DFT results

Q: What does transition-state theory on HSE06-D3(BJ)//r²SCAN+rVV10 with a ωB97M-V cluster correction give for the etch step (*Ge)(*GeH)GeF2 + HF(g) + H2O(g) → (*Ge)GeF3 + *GeH2 + H2O(g) (HF breaking the Ge-Ge chain bond, with H2O as the proton's relay; once the site has reacted with 1 HF) on Ge(110):H (1 H per top Ge) (1.36 nm² cell) (remark: r2SCAN+rVV10 missed its lab check on barriers)?
A: The common logarithm of the rate coefficient in s⁻¹ for crossing the barrier from the adsorbed state at 25 °C is -18.7, the common logarithm of the rate coefficient in s⁻¹ for crossing the barrier from the adsorbed state at 250 °C is -5.9 and the common logarithm of the rate coefficient in s⁻¹ for crossing the barrier from the adsorbed state at 600 °C is 0.9.

Q: What does DD-r²SCAN give for a H interstitial (H_i) in sinoite (disilicon dinitride oxide) (in its lowest form at each charge) (remark: not checked against measurements)?
A: The lowest principal value of the elastic dipole tensor for q = -1, E_F = E_VBM (positive = expansive) is 0.1 eV, the intermediate principal value of the elastic dipole tensor (positive = expansive) for charge state -1, Fermi level at the VBM is 4.3 eV and the maximum principal elastic dipole, charge -1, E_F − E_VBM = 0 (positive for expansion) is 11.9 eV.

Q: What does r²SCAN+SOC + Boltzmann transport with a constant mean free path give for Sn2RhCa (Cmcm) (r2SCAN structure, axes a < c < b) (remark: the same calculation in r2SCAN missed its lab check; a component's sign depends on the scattering that is assumed)?
A: The ordinary R_H at 295 K (H ∥ a, low-field limit, negative if electron-like) is -1.11 ×10⁻¹⁰ m³/C, the ordinary low-field Hall coefficient R_H for B ∥ b at 295 K (negative for electrons) is 6.42 ×10⁻¹⁰ m³/C, the low-field ordinary R_H (295 K, H ∥ c) is 2.62 ×10⁻¹⁰ m³/C and the direction-averaged ordinary low-field Hall coefficient R_H at 295 K (negative for electrons) is 2.65 ×10⁻¹⁰ m³/C.

Q: What does r²SCAN-D4//ωB97X-D3(BJ) give for the gas-phase dissociative electron attachment e⁻ + Mo(iPr)F5 → Mo(iPr)F4 + F⁻ (remark: not checked against measurements)?
A: The thermodynamic threshold (T = 0 K) is 0.49 eV.

Task: estimate the optB88-vdW//r²SCAN+rVV10 result for tricarbonyl(trimethylenemethane)ruthenium adsorbed on a full inhibitor layer of acetylacetone (enol) (bound by Hacac → C5H7O2* + H*; 2.6 per nm²), less one molecule per cell, on bare C54-TiSi2(001) (1.57 nm² cell) (remark: not checked against measurements; the slab has a lower form).
Answer: E_ads of the molecule (negative = bound) -1.51 eV

Task: estimate the CCSD(T)//PBE0-D3(BJ) result for the gas-phase reaction SiH3(NMe2) + HF → SiH3F + HNMe2 (remark: not checked against measurements).
Answer: 298 K reaction enthalpy -76.6 kJ mol⁻¹

Task: estimate the r²SCAN+rVV10 result for In2O3(111) (bixbyite phase, hydroxylated, 3.4 μ-OH/nm²) + 1.1 adsorbed HF/nm² (1.78 nm² cell) (remark: a rebuilt layer, which a real surface needn't reach).
Answer: initial mean Bader charge of surface In later bonded to 1 added F 1.93 e, mean QTAIM (Bader) atomic charge of surface In in the modified surface, 1 added F attached 1.99 e, initial mean bond distance to back-bonded O neighbours, intact bonds, for surface In that takes up 1 added F 2.178 Å and mean bond distance from surface In carrying 1 added F to its back-bonded O neighbors, intact bonds, after modification 2.212 Å

Q: What does LAK on r²SCAN geometries give for an O atom (neighbours Ga at 1.84 Å (which has 3 O), In at 2.12 Å (4 O), In at 2.23 Å (6 O); 3.05 Å from the defect) at an O vacancy (charge +1; the missing O was bonded to 2 In, 1 Ga and 1 Zn; nearest metals Ga at 1.8 Å, Zn at 1.9 Å, In at 2.7 Å, In at 2.7 Å and Zn at 3.3 Å) in amorphous 2:1:2 indium-gallium-zinc oxide (remark: not checked against measurements; a learned potential made the glass; this form is never the stable one in HSE06)?
A: The ¹⁷O isotropic hyperfine coupling constant is -41.7 MHz, the principal ¹⁷O HFCC (smallest in magnitude) is -30.1 MHz, the ¹⁷O HFC tensor principal value of intermediate magnitude is -30.8 MHz and the ¹⁷O hyperfine principal value (largest in magnitude) is -64.4 MHz.

Task: estimate the transition-state theory on r²SCAN+rVV10 result for the reaction HfI4 → HfI3* + I* at a full inhibitor layer of butylphosphonic acid (bound by BuPO3H2 → PC4H10O3* + ½ H2; 5.4 per nm²), less one molecule per cell, on clean W(110) (1.48 nm² cell, gas at 10 Pa) (remark: not checked against measurements; from a constrained structure, not a true saddle; the inhibitors move aside, over an unknown barrier; the reference layer relaxed to a lower form; the top may be a constrained point on the way into the layer; with estimated vibrations).
Answer: k_B T² d ln k/dT for the reaction from the adsorbed state at 250 °C 1.50 eV, log10 of the pre-exponential factor for the reaction from the adsorbed state in s⁻¹ at 250 °C 12.1, log10 k_fwd (k_fwd in s⁻¹, adsorbed reactant) at 250 °C -2.4, log10 of the reverse rate constant in s⁻¹ at 250 °C 7.7 and log10 of the forward turnover frequency in s⁻¹ at 250 °C, neglecting the reverse reaction -11.3

Task: estimate the harmonic transition-state theory on optB88-vdW//rev-vdW-DF2 result for the dissociation of Mo(NH)(OH)Cl* into Mo(NH)Cl* and OH* on Mo/N-terminated β-Mo2N(001) (remark: the same calculation in rev-vdW-DF2 missed its lab check on barriers).
Answer: log10 of the forward rate constant in s⁻¹ at 200 °C 6.5, log10 of the forward rate constant in s⁻¹ at 300 °C 7.6, log10 of the forward rate constant in s⁻¹ at 400 °C 8.4 and log10 of the backward rate constant in site⁻¹ s⁻¹ at 300 °C and unit coverages 9.6

Task: estimate the PBE0-D3(BJ) result for the gas-phase reaction MoO2Cl2(NH3) → MoO2Cl2 + NH3 (remark: this method missed its lab check).
Answer: DH_298 (bond dissociation enthalpy) 66.6 kJ mol⁻¹ and reaction entropy ΔS_r (298 K, 1 bar) 142 J/(mol K)

Task: estimate the HSE06 hybrid DFT result for a Ti interstitial (Ti_i) in beta-silicon nitride (P63/m) (charge +1, spin 3/2, about S6 symmetry, nucleus: Si with 4 N at 1.71 to 1.76 Å, 2.82 Å from the atom with the most spin, mean of 6 alike) (remark: the isotropic part lacks core polarization).
Answer: ²⁹Si principal hyperfine coupling constant (smallest in magnitude) 0.57 MHz, intermediate-magnitude principal value of the ²⁹Si hyperfine tensor 0.74 MHz and largest-magnitude principal value of the ²⁹Si hyperfine tensor -1.85 MHz